Calculations on the ligand-exchange pathway from MoOCl4 + AlH3 to MoH(O)Cl3 + AlH2Cl in the gas phase with ωB97X-D3(BJ) (ωB97X-V for some structures) yield a TS entropy at 298 K and 1 bar relative to separated reactants (singlet pathway, step 2 of 2) of -141.0 J/(mol K) and a ΔZPE‡ relative to separated reactants (singlet path, step 2 of 2) of 10.6 kJ/mol.
With ωB97X-D3(BJ), we obtain for the conversion of Rh(acac)(CO) to RhH(acac)(CH3)(CO) by vapor-phase oxidative addition of CH4 (acac: acetylacetonate) a TS entropy at 298 K and 1 bar relative to separated reactants (singlet pathway, step 2 of 2) of -138.9 J/(mol K) and a ΔZPE‡ relative to separated reactants (singlet path, step 2 of 2) of -0.7 kJ/mol.
With ωB97X-D3(BJ), we obtain for the gas-phase reaction C6H5NH2 + SiCl(OSiH3)3 → HCl + Si(OSiH3)3(NHC6H5) (second reactant: a molecular model of a chloride; surface modeled: silica) a TS entropy at 298 K and 1 bar relative to separated reactants (singlet pathway, step 2 of 2) of -225.3 J/(mol K) and a ΔZPE‡ relative to separated reactants (singlet path, step 2 of 2) of -5.3 kJ/mol.
Calculations on the insertion SiHCl3(g) + SiH2(g) → SiH3SiCl3(g) with ωB97X-D3(BJ) yield a TS entropy at 298 K and 1 bar relative to separated reactants (singlet pathway, step 2 of 2) of -143.1 J/(mol K) and a ΔZPE‡ relative to separated reactants (singlet path, step 2 of 2) of 8.9 kJ/mol.
Calculations on the gas-phase reaction NbI5 + N2H4 → Nb(NH2NH)I4 + HI with ωB97X-D3(BJ) yield a TS entropy at 298 K and 1 bar relative to separated reactants (singlet pathway, step 2 of 2) of -170.6 J/(mol K) and a ΔZPE‡ relative to separated reactants (singlet path, step 2 of 2) of -8.9 kJ/mol.
With ωB97X-D3(BJ), we obtain for the gas-phase reaction of MoCl4 with N2H4 giving the oxidative-addition product Mo(NH2)2Cl4 a transition-state entropy at 298 K and 1 bar (relative to the separated reactants, triplet path, step 2 of 2) of -174.0 J/(mol K) and a zero-point contribution to the transition-state enthalpy (relative to the separated reactants, triplet path, step 2 of 2) of -1.4 kJ/mol.
With ωB97X-D3(BJ), we obtain for the gas-phase ligand exchange Ir(acac)(CO)2 + SiH(CH3)3 → IrH(CO)2 + Si(CH3)3(OC(CH3)(CHC(CH3)(O))) (acac: acetylacetonate) a TS entropy at 298 K and 1 bar relative to separated reactants (singlet pathway, step 2 of 2) of -182.3 J/(mol K) and a ΔZPE‡ relative to separated reactants (singlet path, step 2 of 2) of 2.1 kJ/mol.
Calculations on the gas-phase reaction PtCl2(CO)2 + CH3OH → Pt(CH3O)Cl(CO)2 + HCl with ωB97X-D3(BJ) yield a TS entropy at 298 K and 1 bar relative to separated reactants (singlet pathway, step 1 of 2) of -157.7 J/(mol K) and a ΔZPE‡ relative to separated reactants (singlet path, step 1 of 2) of 4.0 kJ/mol.
With ωB97X-D3(BJ), we obtain for the ligand-exchange pathway from RhF6 + AlCl3 to RhClF5 + AlCl2F in the gas phase a transition-state entropy at 298 K and 1 bar (relative to the separated reactants, quartet path, step 2 of 2) of -153.3 J/(mol K) and a zero-point contribution to the transition-state enthalpy (relative to the separated reactants, quartet path, step 2 of 2) of 1.8 kJ/mol.
Calculations on the gas-phase reaction Hf(CH3O)3Cp + cyclo[OSiH2OSiH2] → Hf(OSiH2OSiH2OCH3)(CH3O)2Cp (second reactant: a molecular model of a siloxane ring of two Si; surface modeled: silica) with ωB97X-D3(BJ) yield a TS entropy at 298 K and 1 bar relative to separated reactants (singlet pathway, step 2 of 2) of -209.4 J/(mol K) and a ΔZPE‡ relative to separated reactants (singlet path, step 2 of 2) of 8.5 kJ/mol.
Calculations on the gas-phase protolysis Pt(MeCp)(CH3)3 + HCOOH → Pt(HCOO)(MeCp)(CH3)2 + CH4 with ωB97X-D3(BJ) yield a TS entropy at 298 K and 1 bar relative to separated reactants (singlet pathway, step 1 of 2) of -190.9 J/(mol K) and a ΔZPE‡ relative to separated reactants (singlet path, step 1 of 2) of -5.9 kJ/mol.
Calculations on the gas-phase ligand exchange Ir(EtCp)(chd) + AlCl3 → Ir(chd)Cl + Al(EtCp)Cl2 (chd: 1,3-cyclohexadiene) with ωB97X-D3(BJ) yield a TS entropy at 298 K and 1 bar relative to separated reactants (singlet pathway, step 1 of 2) of -189.6 J/(mol K) and a ΔZPE‡ relative to separated reactants (singlet path, step 1 of 2) of 1.0 kJ/mol.
With ωB97X-D3(BJ), we obtain for the gas-phase protolysis Mo(CH2CHCH2)Cp(CO)2 + HI → Mo(CH2CHCH2)I(CO)2 + CpH a transition-state entropy at 298 K and 1 bar (relative to the separated reactants, singlet path) of -149.1 J/(mol K) and a zero-point contribution to the transition-state enthalpy (relative to the separated reactants, singlet path) of 2.0 kJ/mol.
With ωB97X-D3(BJ), we obtain for the gas-phase ligand exchange Ir(Me-amd)(CO)2 + BH3 → IrH(CO)2 + BH2N(C(CH3)(NCH3))(CH3) (Me-amd: N,N'-dimethylacetamidinate) a TS entropy at 298 K and 1 bar relative to separated reactants (singlet pathway, step 2 of 2) of -180.8 J/(mol K) and a ΔZPE‡ relative to separated reactants (singlet path, step 2 of 2) of 14.5 kJ/mol.
With ωB97X-D3(BJ), we obtain for the reaction RhCl(CO)2(g) + SiH2Cl2(g) → Rh(SiHCl2)(CO)2(g) + HCl(g) a TS entropy at 298 K and 1 bar relative to separated reactants (singlet pathway, step 1 of 2) of -178.8 J/(mol K) and a ΔZPE‡ relative to separated reactants (singlet path, step 1 of 2) of 4.8 kJ/mol.
Calculations on the gas-phase addition MoO2I2 + BH3 → MoH(O)(BH2O)I2 with ωB97X-D3(BJ) yield a TS entropy at 298 K and 1 bar relative to separated reactants (singlet pathway, step 2 of 2) of -140.9 J/(mol K) and a ΔZPE‡ relative to separated reactants (singlet path, step 2 of 2) of 9.3 kJ/mol.
With ωB97X-D3(BJ), we obtain for the gas-phase oxygen transfer Ru(C2H5)Cp(CO) + N2O → RuO(C2H5)Cp(CO) + N2 a transition-state entropy at 298 K and 1 bar (relative to the separated reactants, triplet path, step 1 of 2) of -115.8 J/(mol K) and a zero-point contribution to the transition-state enthalpy (relative to the separated reactants, triplet path, step 1 of 2) of -4.6 kJ/mol.
With ωB97X-D3(BJ), we obtain for the gas-phase ligand exchange SiH2Cl2 + Al(N(CH3)2)3 → SiHCl2N(CH3)2 + AlH(N(CH3)2)2 a TS entropy at 298 K and 1 bar relative to separated reactants (singlet pathway, step 1 of 2) of -192.7 J/(mol K) and a ΔZPE‡ relative to separated reactants (singlet path, step 1 of 2) of 9.7 kJ/mol.
With ωB97X-D3(BJ), we obtain for the gas-phase reaction Hf(CH3O)3Cp + HOSiH2OSiH2OH → Hf(OSiH2OSiH2OH)(CH3O)3 + CpH (path: direct proton transfer from the second OH; second reactant: a molecular model of a pair of neighbouring silanols; surface modeled: silica) a TS entropy at 298 K and 1 bar relative to separated reactants (singlet pathway, step 1 of 2) of -229.7 J/(mol K) and a ΔZPE‡ relative to separated reactants (singlet path, step 1 of 2) of -6.8 kJ/mol.
Calculations on the ligand-exchange pathway from WOCl4 + Al(CH3)3 to WO(CH3)Cl3 + Al(CH3)2Cl in the gas phase with ωB97X-D3(BJ) yield a TS entropy at 298 K and 1 bar relative to separated reactants (singlet pathway, step 1 of 2) of -191.6 J/(mol K) and a ΔZPE‡ relative to separated reactants (singlet path, step 1 of 2) of 8.6 kJ/mol.
With ωB97X-D3(BJ), we obtain for the insertion MoO2Br2(g) + SiF2(g) → MoO2(SiBrF2)Br(g) a transition-state entropy at 298 K and 1 bar (relative to the separated reactants, singlet path) of -154.1 J/(mol K) and a zero-point contribution to the transition-state enthalpy (relative to the separated reactants, singlet path) of 2.0 kJ/mol.
With ωB97X-D3(BJ), we obtain for the homogeneous gas reaction MoO2F2 + HCHO → Mo(HCOO)(OH)F2 (addition route) a transition-state entropy at 298 K and 1 bar (relative to the separated reactants, triplet path, step 1 of 2) of -142.9 J/(mol K) and a zero-point contribution to the transition-state enthalpy (relative to the separated reactants, triplet path, step 1 of 2) of 4.2 kJ/mol.
With ωB97X-D3(BJ), we obtain for the abstraction reaction CoCl2 + SiH3 → CoCl + SiH3Cl in the gas phase a transition-state entropy at 298 K and 1 bar (relative to the separated reactants, triplet path) of -144.1 J/(mol K) and a zero-point contribution to the transition-state enthalpy (relative to the separated reactants, triplet path) of 10.6 kJ/mol.
With ωB97X-D3(BJ), we obtain for the gas-phase reaction WF6 + Si(NH2)4 → W(NH2)F5 + SiF(NH2)3 (second reactant: a molecular model of an amino group; surface modeled: silicon nitride) a transition-state entropy at 298 K and 1 bar (relative to the separated reactants, singlet path) of -177.1 J/(mol K) and a zero-point contribution to the transition-state enthalpy (relative to the separated reactants, singlet path) of 12.3 kJ/mol.